Calculated properties

V2N in P-31m, interstitial C, another low site, C takes a site of N and pushes that atom out, C next to 6 V, host N displaced off the lattice sites, 0.01 Å from the nearest ideal N site by r2SCAN+rVV10 on rescaled r2SCAN geometries (remark: not checked against measurements; the lowest interstitial has a host atom off its site, which may take a high barrier to reach) -> energy above the r2SCAN ground-state configuration (C coordinated by 6 V and 1 N, host N displaced from its lattice position, ZPE not included) 0.06 eV
first transition structure for solution-phase hydrolysis by water of the Si–N linkage of SiF₃–NHSiH₃, a silicon nitride cluster model, 1 further explicit water, in pure water, associative path; at this point: Si-O forms by B3LYP-D4/C-PCM -> length of the Si–N bond to the leaving group 1.665 angstrom, imaginary-mode frequency νi (magnitude) 36 cm^-1, internuclear distance of the nascent Si–O bond 3.067 angstrom, ∠(forming bond, bond to LG) 79 degrees
SiMe3(NHSiMe3) adsorbed on bare bixbyite In2O3(111), non-dissociative adsorption, θ = 0.56 nm⁻² by RPBE-D3//r2SCAN+rVV10 (remark: not checked against measurements; at best metastable, as a reacted form is lower in r2SCAN+rVV10) -> E_ads (negative for stable adsorption) -1.04 eV
5-atom zinc nucleus on the clean NiAl(110) surface, prior to any reaction with the substrate by r2SCAN+rVV10 (remark: this method missed its lab check; the flat form isn't level) -> total energy difference, heaped or upright configuration minus flat-lying configuration 0.79 eV
bare (111) surface of Cu₂O, etch step HCl(g) → Cl (on 1 Cu) + H (on 1 O), with the surface's Cu-Cu formed, and Cu-Cu parted (HCl splitting its H-Cl bond, starting over Cu and O), supercell cross-section 1.24 nm² by rev-vdW-DF2//r2SCAN+rVV10 (remark: not checked against measurements; the surface is metastable, as it has a lower form) -> ΔE_rxn from isolated reactants to product -1.62 eV
C-type Sc₂O₃, Zr substituting for Sc neighboring F substituting for O, charge state 0, at the Sc site coordinated by 6 O at 2.08–2.16 Å by r²SCAN (remark: such values missed their lab check, which had only other elements) -> initial-state Sc 2p core-level shift (CLS) in binding energy vs. pristine bulk, mean over 2 atoms 2.7 Å from the defect centre 0.34 eV, Sc 2p initial-state CLS (binding-energy scale, perfect-crystal reference) of one atom at a distance of 3.1 Å from the defect centre 0.21 eV, Sc 2p initial-state CLS (binding-energy scale, perfect-crystal reference) of one atom at a distance of 4.2 Å from the defect centre -0.44 eV, Sc 2p initial-state CLS (binding-energy scale, perfect-crystal reference) of one atom at a distance of 4.4 Å from the defect centre -0.28 eV, Sc 2p initial-state CLS (binding-energy scale, perfect-crystal reference) of one atom at a distance of 4.5 Å from the defect centre -0.57 eV
Nb4N3 in I4/mmm, Ge on N's site, the lowest of the inequivalent sites, rich limits set by the pure elements or spontaneous vacancies, ignoring other compounds by optB86b-vdW on r2SCAN geometries (remark: not checked against measurements) -> heat of solution of bulk germanium at the Nb-rich limit 3.28 eV, heat of solution of bulk germanium at the N-rich limit 5.96 eV
amorphous Ga-Zn oxide (Ga:Zn = 1:2), Zn atom (bonded to 3 O and 1 H; to 4 O without the defect; 1.90 Å from the defect) at an O vacancy holding one H (charge -1; as H on metal; the missing O was bonded to 1 Ga and 3 Zn; nearest metals Zn at 1.8 Å, Zn at 1.9 Å, Ga at 2.3 Å, Zn at 2.4 Å and Zn at 3.3 Å) by r²SCAN (remark: not checked against measurements; a learned potential made the glass; metals trap two of the electrons, and in HSE06 such forms are almost never as stable as charge +1; includes a lasting rearrangement of the glass; without the cell's charged background, about 0.2 eV higher per unit of positive charge; with the core hole its sign may differ) -> initial-state Zn 1s binding energy relative to the average for zinc in the defect-free film 0.13 eV, initial-state contribution to the Zn 1s binding energy shift, referenced to the same atom with no defect present 0.70 eV
wurtzite AlN in P6₃mc, Zr substituting for Al neighboring Zn substituting for Al, charge -1, spin 1/2, about Cs symmetry, nucleus: Al with 4 N at 1.87 to 1.88 Å, 2.95 Å from the atom with the most spin, mean of 2 alike by PBEsol on HSE06 geometries -> ²⁷Al CQ 2.64 MHz, N↑ − N↓ in the atom's Voronoi cell 0.021 electrons
reaction Al(CH3CH(CH2)CH3)2(dmap)* → Al(CH3CH(CH2)CH3)2* + dmap* on Al-terminated Ni2Al3(10-11), dmap: 1-dimethylamino-2-propoxide by harmonic transition-state theory on optB88-vdW//rev-vdW-DF2 (remark: the same calculation in rev-vdW-DF2 missed its lab check on barriers) -> log10 of the forward rate coefficient in s⁻¹ at 200 °C 6.8, log10 of the forward rate coefficient in s⁻¹ at 300 °C 8.0, log10 of the forward rate coefficient in s⁻¹ at 400 °C 8.8, log10 of the site-normalized backward rate constant in s⁻¹ at unit coverages, 300 °C 5.2, log10 of the reactive uptake coefficient per gas-surface collision at T = 300 °C 0.0
amorphous Ga-Zn oxide (Ga:Zn = 1:1), O atom (bonded to 2 Ga and 2 Zn; 3.91 Å from the defect) at interstitial H (charge -1; as a hydroxyl; nearest metals Zn at 2.3 Å, Zn at 2.5 Å, Zn at 2.6 Å, Zn at 2.6 Å and Ga at 2.8 Å) by r²SCAN (remark: not checked against measurements; a learned potential made the glass; metals trap two of the electrons; without the cell's charged background, about 0.2 eV higher per unit of positive charge; with the core hole its sign may differ) -> initial-state O 1s binding energy relative to the average for oxygen in the defect-free film 0.06 eV, initial-state contribution to the O 1s binding energy shift, referenced to the same atom with no defect present 0.26 eV
diamond cubic Si in Fd-3m, Sb on Si's site next to Se on Si's site, charge 0, spin 1/2, about C3v symmetry, nucleus: Sb with 3 Si at 2.54 to 2.55 Å, part of the defect, 3.94 Å from the atom with the most spin by HSE (remark: probably depends on the cell's size) -> ¹²¹Sb nuclear quadrupole coupling constant 238 MHz, EFG asymmetry (Vxx − Vyy)/Vzz 0.00, N↑ − N↓ in the atom's Voronoi cell 0.007 electrons, s-projected spin magnetization within the atom's PAW sphere 0.004 electrons, p contribution to the site's PAW-sphere spin magnetisation -0.001 electrons, integrated d spin density inside the atomic PAW sphere 0.001 electrons